Crystal & Symmetry & Functional & Result \\
\hline
MoNbTi2 & Cmcm, No. 63 & r2SCAN meta-GGA & reflectance (450 nm) 52 %; reflectance (550 nm) 55 %; reflectance (633 nm) 61 %; reflectance (650 nm) 63 % \\
Zn2SrCl6 & C2/c, No. 15 & r2SCAN+rVV10 & electron density of states mass 0.46 m_e; effective density of conduction states at 300 K 7.8e+18 per cm³; distance to the next conduction band 0.85 eV; hole mass 6.0 m_e; hole density of states mass 4.9 m_e; effective density of valence states at 300 K 2.7e+20 per cm³ \\
LaSi2P6 & Cmc21, No. 36 & r2SCAN meta-GGA & r2SCAN gap without the coupling 1.09 eV \\
ReLi5O5 & C2/m, No. 12 & r2SCAN meta-GGA & sizes of spin moments (with spin-orbit coupling, Re) 0.76 μB \\
Cu3NiLa2Sb4 & P-4m2, No. 115 & r2SCAN meta-GGA & plasma frequency 4.39 eV; rms Fermi velocity 8.51 ×10⁵ m/s; resistivity times mean free path 24.0 ×10⁻¹⁶ Ω m²; lowest plasma frequency 1.77 eV; highest plasma frequency 5.23 eV; resistivity times mean free path along best axis 17.7 ×10⁻¹⁶ Ω m² \\
TlRb2AsF6 & R3, No. 146 & r2SCAN shifted to the HSE06 gap & onset of direct absorption at 1 per μm 5.60 eV; calculated onset above band gap 0.34 eV; onset of direct absorption at 10 per μm 5.71 eV; direct absorption at 589 nm 0.00 per μm; efficiency of an ideal solar cell 0.5 μm thick by direct absorption 0.0 % \\
Zn3Pd9La & C2/m, No. 12 & r2SCAN meta-GGA & electrons per atom (filled shells, Zn 3d) 10; band centre from the Fermi level (filled shells, Zn 3d) -7.20 eV \\
U2CeK3Se6 & C2/m, No. 12 & r2SCAN+rVV10 & energy above hull 0.0 meV/atom; cohesive energy 4.71 eV/atom; density 5.45 g/cm³; formation energy with spin-orbit coupling -1.747 eV/atom \\
Pd6HfCa & P4/mmm, No. 123 & r2SCAN meta-GGA & volume 16.4 Å³ per atom \\
KEuCu2F8 & I422 & r2SCAN meta-GGA & energy above hull 16 meV/atom; cohesive energy 4.26 eV/atom; density 4.68 g/cm³ \\
V12IrSi3 & Pmmm & r2SCAN meta-GGA & states at Fermi level with spin-orbit coupling 0.96 per eV per atom; cohesive energy with spin-orbit coupling 5.27 eV/atom \\
AgInP2O7 & P21/c & r2SCAN meta-GGA & distance to the next valence band 0.00 eV \\
Bi2Ba2O5 & P21/c, No. 14 & r2SCAN with spin–orbit coupling & valence spin splitting 0.00 meV; valence spin splitting coefficient α 0.00 eV Å; conduction spin splitting 0.00 meV; conduction spin splitting coefficient α 0.00 eV Å \\
Cs2AgVCl6 & C2/m & r2SCAN+U+rVV10 & electron density of states mass 12 m_e; effective density of conduction states at 300 K 1e+21 per cm³; distance to the next conduction band of its spin 1.23 eV; hole mass 13 m_e; hole density of states mass 10 m_e; effective density of valence states at 300 K 8.2e+20 per cm³ \\
PdRhYLa & Amm2, No. 38 & r2SCAN meta-GGA & wavelength (dip in reflectance) 410 nm; reflectance (dip in reflectance) 44 % \\
Sb2AsSe2 & C2/m & r2SCAN+rVV10 & hole density of states mass 0.50 m_e; effective density of valence states at 300 K 9e+18 per cm³; distance to the next valence band 0.35 eV \\